Computed values

With PBEsol ΔSCF on r2SCAN+rVV10 geometries, we obtain for a surface Zr atom (bonded to 6 O, and to N of the adsorbate; 1.2 Å below the adsorbate-free surface's top heavy atom) beside the adsorbed product of the step O-Zr(C5H5)(NMe2)2* + O3 → O-Zr(C5H5)(NMe2)(NMeCH2-OOOH)* (earlier: ZrCp(NMe2)3 binds at O-H and loses NMe2 as HNMe2) on OH-terminated m-ZrO2(-111) (4.5 bridging OH nm⁻²) (surface concentration Γ = 0.75 nm⁻²) (remark: its lab check passed, but had no case like this; its calibration, in a metal, may not carry over; the product may have lower forms; less sure for a transition metal in a compound) a core-level Zr 3d5/2 binding energy (from the vacuum level of the adsorbate-free surface, calibrated to one measured line) of 185.96 eV.
With r2SCAN on HSE06 geometries, we obtain for the (Sc_Hf + Ga_Hf) complex in Hf1 O4 Zr1 in Pc, no. 7 (polar orthorhombic phase, Hf and Zr in alternate (001) planes, charge -1, spin 1/2, about C1 symmetry, nucleus: Ga with 6 O at 1.98 to 2.06 Å, part of the defect, 2.0 Å from the atom with the most spin) (remark: this charge is never the stable one) a quadrupole coupling eQVzz/h of ⁶⁹Ga of 11.3 MHz and a net spin on the atom (in its Voronoi cell) of -0.010 electrons.